crystal & system & method & remark & result \\
\hline
Si₂₇C₁₈O₄₅H₅₄ model of organosilicate glass (SiCOH) with a methyl-to-silicon ratio of 2:3 & reaction Si-CH3 + H2S → Si-SH + CH4 of one molecule with one Si-CH3 bond, before the molecule arrives at one representative 1.84 Å Si–C bond, attacked Si coordinated by 3 O and 1 C, leaving C by 3 H and 1 Si at 111°, 111° and 111° to that bond & r2SCAN+rVV10 & the glass is a bond-switching model & Bader charge on the attacked Si atom 3.16 e; partial charge (Bader) on the leaving C -0.76 e \\
hydrogenated amorphous silicon carbonitride (SiCN:H) with 39% H (modelled as Si36N22C28H54) & reaction Si-C + NH3 → Si-NH2 + H-C of one molecule with one Si-C bond, at one 1.85 Å bond picked as typical, with the attacked Si bonded to 1 H, 1 N and 2 C, and the leaving C to 1 H and 3 Si at angles of 106°, 110° and 116° to the bond, before the molecule comes & r2SCAN+rVV10 & the glass is a bond-switching model & Bader charge on the attacked Si atom 2.83 e; partial charge (Bader) on the leaving C -2.12 e \\
hydrogenated a-SiC containing 42 atom % H (Si₄₀C₄₄H₆₀ supercell) & reaction Si-CH3 + NH3 → Si-NH2 + CH4 of one molecule with one Si-CH3 bond, at one 1.88 Å bond picked as typical, with the attacked Si bonded to 4 C, and the leaving C to 3 H and 1 Si at angles of 106°, 108° and 120° to the bond, at the transition state & r2SCAN+rVV10 & the glass is a bond-switching model & Bader charge on the attacked Si atom 2.76 e; partial charge (Bader) on the leaving C -0.41 e; QTAIM charge of the molecule's N atom -1.46 e; partial charge (Bader) on the transferred H 0.50 e \\